PBEsol ΔSCF on r²SCAN+rVV10 geometries gives a Zn atom (bonded to 2 C, and to 2 Ru of the surface) of intact adsorbed ZnMe2 on bare Ru(0001) (coverage 0.99 per nm²) (remark: not checked against measurements; at best metastable, as a reacted form is lower) a core-level Zn 2p3/2 binding-energy shift (relative to Zn bonded to 2 C in gaseous ZnMe2, after adding the adsorbate-free surface's work function) of -2.09 eV. RPBE gives a near-interface Si dangling bond backed by three O, SiO2 on Si0.5Ge0.5(001) strained to Si (3.6 Å into the amorphous SiO2 from interface 2, total charge 0, reaction: Si-H + HF → Si-F + H2) (remark: one path at one site in one model; not checked against measurements) an energy of the transition state relative to the neutral passivated site alone and HF in the gas of 1.61 eV, an energy of the final state relative to the neutral passivated site alone and HF in the gas of -1.05 eV and a reaction energy from separated reactants to separated products of -1.20 eV. r²SCAN ΔSCF on r²SCAN+rVV10 geometries gives a Cl atom (in Cl2OS; bonded to S; Cl-S 2.06 Å) of reacted SOCl2 (turned into CH3Cl2OS (with CH3 from the slab, on Si)) on α-cristobalite SiO2(101) with 2.4 OSiMe3 and 2.4 OH per nm² (coverage 0.61 per nm²) (remark: not checked against measurements; one of several forms of this termination; other products may be lower; less sure, as electrons probably drifted into a level that the hole pulls down) a core-level Cl 2p3/2 binding-energy shift (relative to Cl bonded to S in gaseous SOCl2) of -1.51 eV and a final-state (screening) part of the Cl 2p3/2 shift (relative to Cl bonded to S in gaseous SOCl2) of -1.04 eV. r²SCAN-D4/SMD//B3LYP-D4 with no outer waters predicts that the aqueous conversion of [Ca(NO3)(OH)(H2O)5] (distorted pentagonal bipyramidal, singlet, ligand bound by 1 O) to [Ca(NO3)(OH)(H2O)6] (dodecahedral, singlet, ligand bound by 1 O) (balanced by liquid water; ligand, in any protonation state: nitrate) (remark: not checked against measurements) has a standard Gibbs energy change at 25 °C of 12.0 kJ/mol. HSE06 on r²SCAN geometries gives an O atom (bonded to 2 In and 2 Zn; 3.12 Å from the defect) at an O vacancy holding one H (charge +1; as H on metal; the missing O was bonded to 3 Zn; nearest metals Zn at 1.7 Å, Zn at 1.8 Å, Zn at 2.7 Å, Zn at 2.9 Å and Zn at 3.2 Å) in amorphous In-Zn oxide (In:Zn = 1:2) (remark: such values missed their lab check; a learned potential made the glass) a quadrupole coupling C_Q of ¹⁷O of -1.89 MHz. HSE predicts that a substitutional Sr impurity at the Ga site in zinc-blende GaP (F-43m) (remark: not checked against measurements) has a highest stable charge of 1 e and a lowest stable charge of -1 e. r²SCAN predicts that a complex of a substitutional Ge impurity at the Al site and a substitutional Zr impurity at the Al site in 2H-AlN (lowest-energy structure taken separately for each charge) (remark: not checked against measurements) has a relaxation volume (charge 0) of 15.3 Å³, a slope of the formation energy with tensile biaxial strain in the (001) plane (charge 0) of -265 meV/%, a slope of the formation energy with tensile strain under uniaxial stress along [100] (charge 0, minimum over orientations) of -109 meV/% and a slope of the formation energy with tensile strain under uniaxial stress along [100] (charge 0, maximum over orientations) of -88 meV/%. harmonic transition-state theory on r²SCAN+rVV10//rev-vdW-DF2 predicts that the reaction Rh(MeCp)(chd)* → Rh(cyclo[CH2CHCHCHCHCH])(MeCp)* + H* on Rh(211) precovered with 7.9 NH per nm² (1.78 nm² cell, chd: 1,3-cyclohexadiene) (remark: the same calculation in rev-vdW-DF2 missed its lab check on clean surfaces' barriers; the barrier may be too low, as DFT didn't follow the whole path; the slab's lower magnetic state isn't used; may be too fast, as any rise to the separated fragments isn't counted) has a log10 of the forward rate constant in s⁻¹ (200 °C) of -4.7, a log10 of the forward rate constant in s⁻¹ (300 °C) of -2.1, a log10 of the forward rate constant in s⁻¹ (400 °C) of -0.3 and a log10 of the reaction probability per collision from the gas (300 °C, if the layer doesn't block it) of -9.3. ωB97M-V/C-PCM//B3LYP-D4 gives the aqueous cleavage of the Ge-O bond of Ge(OH)3-OSiH3 (a cluster model of SiGe's oxide) by HF2⁻ (1 further explicit water, etchant at 1 mol/L, associative path) (remark: this method missed its lab check; with so few waters the separated reactants lie too high, so the etchant seems too reactive) a Gibbs energy of the reactant complex relative to the separated reactants (25 °C) of 6.2 kJ/mol, a Gibbs energy of the first transition state relative to the separated reactants (Ge-F forms, 25 °C) of 10.2 kJ/mol, a Gibbs energy of the intermediate relative to the separated reactants (adduct, 25 °C) of -0.8 kJ/mol, a Gibbs energy of the second transition state relative to the separated reactants (Ge-O breaks and H transfer, 25 °C) of 18.9 kJ/mol and a Gibbs energy of the product complex relative to the separated reactants (25 °C) of -10.7 kJ/mol. r²SCAN on r²SCAN+rVV10 geometries predicts that the reaction Si-O + NH3 → Si-NH2 + H-O of one molecule with one Si-O bond in amorphous Si30B8O72 (borosilicate glass, 4 B : 15 Si) (one representative site, d(Si–O) = 1.61 Å, ∠Si–O–Si = 148°, attacked Si bound to 4 O, leaving O to 2 Si) (remark: not checked against measurements; the glass is a bond-switching model) has an energy of the molecule beside the bond before it reacts (relative to the free gas and the empty glass) of -0.24 eV. r²SCAN predicts that a Ga atom (bonded to 6 O; 3.74 Å from the defect) at an O vacancy holding one H (charge -1; as H on metal; the missing O was bonded to 2 In, 1 Ga and 1 Zn; nearest metals Ga at 1.9 Å, Zn at 2.1 Å, In at 2.2 Å, In at 2.4 Å and In at 3.6 Å) in amorphous multicomponent oxide with In, Ga and Zn cations in a mole ratio of 3:2:1 (remark: not checked against measurements; a learned potential made the glass; it may ionize in a larger cell; metals trap two of the electrons, and in HSE06 such forms are almost never as stable as charge +1; without the cell's charged background, about 0.2 eV higher per unit of positive charge; with the core hole its sign may differ) has an initial-state Ga 1s binding-energy shift (relative to its element's mean in the defect-free film) of -0.26 eV and an initial-state Ga 1s binding-energy shift (relative to the same atom without the defect) of -0.13 eV. ωB97M-V/C-PCM//B3LYP-D4 gives the aqueous cleavage of the Si-Ge bond of Si(GeH3)(OH)2-GeH3 (a cluster model of SiGe) by F⁻ (6 further explicit waters, etchant at 1 mol/L, associative path) (remark: this method missed its lab check; ωB97M-V's barriers for Ge and SiGe are far above those from measured etch rates) a Gibbs energy barrier at 25 °C (largest rise from the reactants or any minimum reached first) of 24.5 kJ/mol and a log10 of the Eyring rate per bond in s⁻¹ (25 °C, 1 mol/L of etchant) of 8.5. LAK on r²SCAN geometries predicts that an In atom (neighbours O at 2.06, 2.08, 2.09, 2.17 and 2.28 Å; nearest metal Zn at 3.12 Å; 6.07 Å from the defect) at an O vacancy holding one H (charge 0; as H on metal; the missing O was bonded to 2 In and 1 Ga; nearest metals Ga at 1.9 Å, In at 2.3 Å, In at 2.4 Å, In at 2.9 Å and Ga at 3.2 Å) in reduced-density amorphous InGaZnO4 (ρ = 5.24 g cm⁻³) (remark: a learned potential made the glass; this form is never the stable one in HSE06) has a net s spin on the atom (in its PAW sphere) of 0.004 electrons, a net p spin on the atom (in its PAW sphere) of 0.001 electrons and a net d spin on the atom (in its PAW sphere) of 0.000 electrons. GGA-PBEsol gives randomly placed Pd atoms on Ni sites in NiAl (Pm-3m) (defect-to-lattice-site ratio 6.1:100, corresponding to 12% of the nickel positions) a typical distance from Pd to the nearest Pd of 3.67 Å, a typical distance from Pd to the nearest Ni of 2.87 Å, a typical distance from Pd to the nearest Al of 2.53 Å, a typical distance from Ni to the nearest Ni of 2.85 Å, a typical distance from Ni to the nearest Al of 2.46 Å and a typical distance from Al to the nearest Al of 2.82 Å. r²SCAN+rVV10 gives a free-standing (112) slab of tetragonal (P42/nmc) HfO2 with 8 cation layers (indexing cell: 3.6 × 3.6 × 5.2 Å, surface substitution: O → 2 F, count on each face: 3 per 36 Å² cell) (remark: not checked against measurements; it may have no barrier to the lower form; only metastable) a surface stress along the cell's 5.04 Å edge (positive if tensile) of -0.12 N/m, a surface stress perpendicular to the cell's 5.04 Å edge (positive if tensile) of -1.09 N/m and a magnitude of the shear surface stress along the cell's 5.04 Å edge of 0.18 N/m. RPBE on rescaled r²SCAN geometries predicts that a free-standing 2.94 nm thick (110) film of MoSi2 (I4/mmm) (13 atomic planes, ordered array of 5.6 F adatoms per nm² on the upper surface, at 300 K, current flow in the [1-10] direction) (remark: not checked against measurements) has a ballistic conductance per width of 7.85 G₀/nm, a ballistic conductance per cross-sectional area of 0.205 ×10¹⁵ S/m², a ratio to the bulk's ballistic conductance per area of 1.77, a ratio to the bulk's conductivity (at the same constant relaxation time) of 1.28 and a ratio to the clean film's ballistic conductance (along the same crystal direction) of 0.940. RPBE//r²SCAN+rVV10 predicts that the etch step (*Ge)GeCl3 + HCl(g) → *GeH + GeCl4(g) (HCl breaking the last Ge-Ge back bond; once the site has reacted with 2 Cl2) on (100)-oriented Si0.5Ge0.5 with a 2×1 surface whose dimer atoms each carry one Cl (before its 2.57 Å bond breaks, the reacting Ge has bonded neighbors Cl at 2.17, 2.17, 2.18 Å and Ge at 2.57 Å, simulation cell area 1.22 nm²) (remark: not checked against measurements; includes the strain of a crowded layer; may include the relief of strain in an etched pit; one random arrangement of the alloy) has a reaction energy (from the separated reactants to the separated products) of -2.86 eV, a reaction energy (from the separated reactants to the adsorbed products, before desorption) of -2.70 eV and a desorption energy of the gaseous product of -0.15 eV. r²SCAN+rVV10 predicts that the band of the antisymmetric deformation of CH3 bonded to N (mixed with the antisymmetric deformation of CH3 bonded to C; 6 modes per cell) at the reacting site after the step N-H* + Hf(NEtMe)4 → N-Hf(NEtMe)3* + HNEtMe on NH2/H-terminated Si(100)-(2×1) (one of each per dimer, all NH2 on the same side of the dimer row) (slab model with a cell area of 1.2 nm²) (remark: the product may have lower forms) has a harmonic wavenumber (intensity-weighted mean) of 1480 cm-1 and a harmonic wavenumber with D in place of H of 1061 cm-1. r²SCAN predicts that a Zn atom (bonded to 4 O; 3.82 Å from the defect) at interstitial H (charge -1; as a hydroxyl; nearest metals Zn at 2.3 Å, Zn at 2.5 Å, Zn at 2.7 Å, In at 2.7 Å and In at 2.7 Å) in amorphous In-Zn oxide (In:Zn = 1:3) (remark: such values missed their lab check; a learned potential made the glass; it may ionize in a larger cell; metals trap two of the electrons, and in HSE06 such forms are almost never as stable as charge +1) has a quadrupole coupling C_Q of ⁶⁷Zn of 19.8 MHz and a field-gradient asymmetry η of 0.56. HSE predicts that a substitutional Ag impurity at the Ti site in tetragonal SrTiO3 (I4/mcm) (charge -2, spin 1/2, about Ci symmetry, nucleus: Ag with 6 O at 2.07 to 2.24 Å, part of the defect and with the most spin) (remark: transition-metal guests' couplings missed their lab check; some of the distortion may be the host's own; the orbital term is left out, and may be large) has an isotropic ¹⁰⁷Ag hyperfine coupling a of 89.9 MHz and an axial ¹⁰⁷Ag hyperfine coupling b (A∥ = a + 2b) of -34.4 MHz. RPBE on rescaled rev-vdW-DF2 geometries gives outward diffusion of C at the ferromagnetic Ni(111) surface (2.1 C atoms/nm², from the lowest-energy site at a depth of 2.15–4.3 Å to the lowest-energy site within 2.15 Å below the surface) (remark: the same calculation in rev-vdW-DF2 missed its lab check) an overall barrier (without zero-point energy) of 1.80 eV. B2GP-PLYP-D3(BJ)//ωB97X-D3(BJ) gives the gas-phase dissociative ionization e⁻ + CoCp(CO)(py) → Co(CO)(py)⁺ + Cp + 2 e⁻ (py: pyridine) (remark: not checked against measurements; the double hybrid and the other functionals disagree; a ground state's spin is unsure; spin-contaminated) a thermochemical threshold energy at 0 K of 7.63 eV. ωB97X-D3(BJ) gives the protolytic elimination of CH4 from SiHCl2CH3 + HCl to form SiHCl3 in the gas phase a reaction entropy at 298 K and 1 bar of -15.2 J/(mol K) and a zero-point contribution to the reaction enthalpy of 7.4 kJ/mol. ωB97M-V//ωB97X-D3(BJ) predicts that the gas-phase abstraction Ga(C2H5)3 + CH3 → Ga(CH3CH)(C2H5)2 + CH4 (remark: this method missed its lab check on activation energies) has an activation enthalpy at 298 K (from separated reactants, doublet path) of 38.5 kJ/mol.